Compound & Space group & System & Theory & Result \\
\hline
Ag3Sn & P63/mmc & (0001) surface, 7.1 Å film & r2SCAN & avg. NN distance r$_{NN}$ 2.965 Å; z$_{max}$ − z$_{min}$ of the slab's atomic positions 4.990 Å; minimum atomic pair distance r$_{min}$ 2.954 Å \\
monoclinic In$_{3}$GaSe$_{3}$S & Pm, no. 6 & 2D sheet, 1 layer & r²SCAN+D3(BJ) & avg. NN distance r$_{NN}$ 2.535 Å; z$_{max}$ − z$_{min}$ of the atomic positions 5.457 Å; cell length a 3.911 Å; unit cell dimension b 13.53 Å \\
rhombohedral BaRhPd$_{2}$Ga$_{4}$ & R-3m, no. 166 & (11-20) face, 10.6 Å film & r2SCAN & avg. NN distance r$_{NN}$ 2.642 Å; z$_{max}$ − z$_{min}$ of the slab's atomic positions 9.162 Å; minimum atomic pair distance r$_{min}$ 2.473 Å \\
tetragonal CdZn$_{2}$STe$_{2}$ & I-4m2, no. 119 & (100) face, 6.3 Å film & HSE06 & avg. NN distance r$_{NN}$ 2.516 Å; z$_{max}$ − z$_{min}$ of the slab's atomic positions 4.851 Å; minimum atomic pair distance r$_{min}$ 2.307 Å \\
tetragonal Fe$_{5}$AlSi$_{4}$ & P4/mmm, no. 123 & (101) face, 8.1 Å film & PBEsol & avg. NN distance r$_{NN}$ 2.328 Å; z$_{max}$ − z$_{min}$ of the slab's atomic positions 7.490 Å; minimum atomic pair distance r$_{min}$ 2.268 Å \\
monoclinic La$_{2}$ZnPtO$_{6}$ & P2$_{1}$/c, no. 14 & (010) face, 8.6 Å film & r2SCAN & avg. NN distance r$_{NN}$ 2.066 Å; z$_{max}$ − z$_{min}$ of the slab's atomic positions 7.631 Å; minimum atomic pair distance r$_{min}$ 1.948 Å \\
tetragonal Ag$_{3}$SiTe$_{4}$ & I-42m, no. 121 & (100) face, 9.2 Å film & r2SCAN & avg. NN distance r$_{NN}$ 2.648 Å; z$_{max}$ − z$_{min}$ of the slab's atomic positions 8.738 Å; minimum atomic pair distance r$_{min}$ 2.549 Å \\
monoclinic bismuth oxyselenide & C2/c, no. 15 & (100) face, 8.3 Å film & HSE06 & avg. NN distance r$_{NN}$ 2.270 Å; z$_{max}$ − z$_{min}$ of the slab's atomic positions 6.336 Å; minimum atomic pair distance r$_{min}$ 2.095 Å \\
rhombohedral RhMn$_{3}$Te$_{8}$ & R-3m, no. 166 & 2D sheet, 2 layers & r²SCAN+rVV10 & avg. NN distance r$_{NN}$ 2.668 Å; z$_{max}$ − z$_{min}$ of the atomic positions 9.498 Å; average interlayer spacing 6.375 Å \\
Au5Cu2 & C2/c & (001) surface, 10.9 Å film & r2SCAN & avg. NN distance r$_{NN}$ 2.569 Å; z$_{max}$ − z$_{min}$ of the slab's atomic positions 9.688 Å; minimum atomic pair distance r$_{min}$ 2.490 Å \\
monoclinic In$_{3}$Ga$_{3}$STe$_{5}$ & Cm, no. 8 & 2D sheet, 2 layers & r²SCAN+D3(BJ) & avg. NN distance r$_{NN}$ 2.597 Å; z$_{max}$ − z$_{min}$ of the atomic positions 13.02 Å; average interlayer spacing 7.563 Å \\
orthorhombic InGaP$_{2}$ & Pmc2$_{1}$, no. 26 & (110) face, 10.3 Å film & HSE06 & avg. NN distance r$_{NN}$ 2.377 Å; z$_{max}$ − z$_{min}$ of the slab's atomic positions 8.526 Å; minimum atomic pair distance r$_{min}$ 2.259 Å \\
monoclinic HfWS$_{4}$ & P2$_{1}$, no. 4 & (100) face, 11.3 Å film & PBEsol & avg. NN distance r$_{NN}$ 2.414 Å; z$_{max}$ − z$_{min}$ of the slab's atomic positions 10.98 Å; minimum atomic pair distance r$_{min}$ 2.280 Å \\
tetragonal ScCo$_{4}$Sn$_{2}$Ge$_{4}$ & I-42m, no. 121 & (001) face, 12.4 Å film & r2SCAN & avg. NN distance r$_{NN}$ 2.374 Å; z$_{max}$ − z$_{min}$ of the slab's atomic positions 12.15 Å; minimum atomic pair distance r$_{min}$ 2.242 Å \\
DyFe4Si2 & P42/mnm & (100) surface, 3.5 Å film & PBEsol & avg. NN distance r$_{NN}$ 2.272 Å; z$_{max}$ − z$_{min}$ of the slab's atomic positions 3.017 Å; minimum atomic pair distance r$_{min}$ 2.190 Å \\
tetragonal Sc$_{4}$ZrAg$_{5}$ & P4/mmm, no. 123 & (110) face, 9.5 Å film & r2SCAN & avg. NN distance r$_{NN}$ 2.845 Å; z$_{max}$ − z$_{min}$ of the slab's atomic positions 7.386 Å; minimum atomic pair distance r$_{min}$ 2.798 Å \\
Cu2HfS3 & P21/m & (010) surface, 9.1 Å film & r2SCAN & avg. NN distance r$_{NN}$ 2.277 Å; z$_{max}$ − z$_{min}$ of the slab's atomic positions 8.016 Å; minimum atomic pair distance r$_{min}$ 2.177 Å \\
orthorhombic Ti$_{4}$Al & Imma, no. 74 & (100) face, 6.6 Å film & r2SCAN & avg. NN distance r$_{NN}$ 2.705 Å; z$_{max}$ − z$_{min}$ of the slab's atomic positions 4.580 Å; minimum atomic pair distance r$_{min}$ 2.634 Å \\
rhombohedral HgZn$_{2}$S$_{3}$ & R3m, no. 160 & (11-20) face, 3.9 Å film & HSE06 & avg. NN distance r$_{NN}$ 2.293 Å; z$_{max}$ − z$_{min}$ of the slab's atomic positions 2.652 Å; minimum atomic pair distance r$_{min}$ 2.257 Å \\
CoPt & R3m & (11-20) surface, 5.3 Å film & r2SCAN & avg. NN distance r$_{NN}$ 2.456 Å; z$_{max}$ − z$_{min}$ of the slab's atomic positions 4.097 Å; minimum atomic pair distance r$_{min}$ 2.255 Å \\
hexagonal V$_{4}$ZnGeC$_{2}$ & P-6m2, no. 187 & (11-20) face, 7.3 Å film & r2SCAN & avg. NN distance r$_{NN}$ 2.107 Å; z$_{max}$ − z$_{min}$ of the slab's atomic positions 6.469 Å; minimum atomic pair distance r$_{min}$ 1.909 Å \\
tetragonal LaCuAuGe$_{2}$ & I-4m2, no. 119 & (100) face, 8.5 Å film & r2SCAN & avg. NN distance r$_{NN}$ 2.629 Å; z$_{max}$ − z$_{min}$ of the slab's atomic positions 7.159 Å; minimum atomic pair distance r$_{min}$ 2.473 Å \\
PtHg & - & thin (110)-oriented layer, about 8 Å thick, with Cd for the outermost Hg & PBEsol & avg. NN distance r$_{NN}$ 2.786 Å; z$_{max}$ − z$_{min}$ of the atomic positions 6.644 Å; nearest-neighbor distance between a substituted site and the rest of the film 2.886 Å \\
tetragonal MnCo$_{3}$Al$_{2}$ & P4/mmm, no. 123 & (101) face, 10.7 Å film & PBEsol & avg. NN distance r$_{NN}$ 2.408 Å; z$_{max}$ − z$_{min}$ of the slab's atomic positions 9.687 Å; minimum atomic pair distance r$_{min}$ 2.378 Å \\
Zr3TaSe7Te & Cm & sheet, 1 layer & r²SCAN+D3(BJ) & avg. NN distance r$_{NN}$ 2.660 Å; z$_{max}$ − z$_{min}$ of the atomic positions 3.515 Å; cell length a 3.730 Å; unit cell dimension b 12.95 Å \\
tetragonal SrMg$_{2}$InGe & I4mm, no. 107 & (100) face, 6.8 Å film & r2SCAN & avg. NN distance r$_{NN}$ 2.838 Å; z$_{max}$ − z$_{min}$ of the slab's atomic positions 4.887 Å; minimum atomic pair distance r$_{min}$ 2.602 Å \\
monoclinic Nb$_{5}$V & C2/m, no. 12 & (010) face, 20.4 Å film & PBEsol & avg. NN distance r$_{NN}$ 2.713 Å; z$_{max}$ − z$_{min}$ of the slab's atomic positions 17.95 Å; minimum atomic pair distance r$_{min}$ 2.626 Å \\
TaIrSi & Pnma & (110) surface, 4.9 Å film & r2SCAN & avg. NN distance r$_{NN}$ 2.437 Å; z$_{max}$ − z$_{min}$ of the slab's atomic positions 3.703 Å; minimum atomic pair distance r$_{min}$ 2.362 Å \\
InAl3BAs5 & R3m & (11-20) surface, 3.9 Å film & r2SCAN & avg. NN distance r$_{NN}$ 2.294 Å; z$_{max}$ − z$_{min}$ of the slab's atomic positions 3.003 Å; minimum atomic pair distance r$_{min}$ 1.983 Å \\
orthorhombic ZrGa$_{2}$ & Cmmm, no. 65 & (010) face, 12.8 Å film & r2SCAN & avg. NN distance r$_{NN}$ 2.786 Å; z$_{max}$ − z$_{min}$ of the slab's atomic positions 10.85 Å; minimum atomic pair distance r$_{min}$ 2.747 Å \\
hexagonal Pd$_{3}$Ag & P6$_{3}$/mmc, no. 194 & (0001) face, 6.9 Å film & r2SCAN & avg. NN distance r$_{NN}$ 2.778 Å; z$_{max}$ − z$_{min}$ of the slab's atomic positions 4.787 Å; minimum atomic pair distance r$_{min}$ 2.777 Å \\
tetragonal Cd$_{2}$SPo & I-42d, no. 122 & (110) face, 8.9 Å film & HSE06 & avg. NN distance r$_{NN}$ 2.602 Å; z$_{max}$ − z$_{min}$ of the slab's atomic positions 7.367 Å; minimum atomic pair distance r$_{min}$ 2.480 Å \\